crystal & symmetry & method & result \\
\hline
Nb3V2W2 & C2/m, no. 12 & r²SCAN & interband part of Im ε(ω) at a photon energy of 3 eV 20; interband part of Im ε(ω) at a photon energy of 5 eV 19 \\
Sr4Cu3Au & Pmm2 & r²SCAN & interband part of Im ε(ω) at a photon energy of 3 eV 4.9; interband part of Im ε(ω) at a photon energy of 5 eV 2.5 \\
CeP & Fm-3m, no. 225 & r2SCAN+rVV10 & interband part of Im ε(ω) at a photon energy of 0.5 eV 15; interband part of Im ε(ω) at a photon energy of 0.75 eV 6.7; interband part of Im ε(ω) at a photon energy of 1 eV 2.7; interband part of Im ε(ω) at a photon energy of 1.25 eV 5.0; interband part of Im ε(ω) at a photon energy of 1.5 eV 6.3; interband part of Im ε(ω) at a photon energy of 2 eV 8.5 \\
CoMoTi2 & Fm-3m, no. 225 & r²SCAN & interband part of Im ε(ω) at a photon energy of 3 eV 28; interband part of Im ε(ω) at a photon energy of 5 eV 11 \\
CaRuSb2 & P4/nmm, no. 129 & r²SCAN & interband part of Im ε(ω) at a photon energy of 3 eV 6.8; interband part of Im ε(ω) at a photon energy of 5 eV 9.0 \\
Ni2SnSr & R-3m, no. 166 & r²SCAN & interband part of Im ε(ω) at a photon energy of 3 eV 6.4; interband part of Im ε(ω) at a photon energy of 5 eV 4.1 \\
AlAu3Ca3 & C2/m, no. 12 & r²SCAN & interband part of Im ε(ω) at a photon energy of 3 eV 5.6; interband part of Im ε(ω) at a photon energy of 5 eV 4.9 \\
hexagonal close-packed Tm & - & r²SCAN & interband part of Im ε(ω) at a photon energy of 3 eV 14; interband part of Im ε(ω) at a photon energy of 5 eV 3.1 \\